[RPBE + transition-state theory with r2SCAN vibrations] Rh2Si (Pnma), 0.2 at.% excess Si (remark: the same calculation in r2SCAN missed its lab check on diffusion in compounds; a lower path may exist): E_a of the net-transport (non-tracer) diffusivity of Rh along a at 300 °C = 1.44 eV, base-10 logarithm of the net-transport diffusion coefficient of rhodium along [100], as distinct from its tracer value, in cm²/s at 100 °C = -24.2, base-10 logarithm of the net-transport diffusion coefficient of rhodium along [100], as distinct from its tracer value, in cm²/s at 300 °C = -17.4, base-10 logarithm of the net-transport diffusion coefficient of rhodium along [100], as distinct from its tracer value, in cm²/s at 400 °C = -15.5
[PBEsol + transition-state theory with r2SCAN vibrations] RhAl (Pm-3m), stoichiometric crystal (remark: the same calculation in r2SCAN missed its lab check on diffusion in compounds; a lower path may exist): E_a of the net-transport (non-tracer) diffusivity of Rh at 300 °C = 4.00 eV, log₁₀(D / cm² s⁻¹) for net Rh transport at 100 °C (non-tracer) = -56.2, log₁₀(D / cm² s⁻¹) for net Rh transport at 300 °C (non-tracer) = -37.4, log₁₀(D / cm² s⁻¹) for net Rh transport at 400 °C (non-tracer) = -32.1
[r2SCAN + transition-state theory with r2SCAN vibrations] rhodium silicide (P213, cubic), 0.2 at.% excess Si (remark: this method missed its lab check on diffusion in compounds; a lower path may exist): E_a of the net-transport (non-tracer) diffusivity of Rh at 300 °C = 2.81 eV, log₁₀(D / cm² s⁻¹) for net Rh transport at 100 °C (non-tracer) = -40.3, log₁₀(D / cm² s⁻¹) for net Rh transport at 300 °C (non-tracer) = -27.0, log₁₀(D / cm² s⁻¹) for net Rh transport at 400 °C (non-tracer) = -23.3, pre-exponential term D_0 of Rh diffusion (net transport, not tracer) = 0.005 cm²/s, activation volume describing the pressure dependence of the net-transport, non-tracer diffusivity of Rh = 0.42 atomic volumes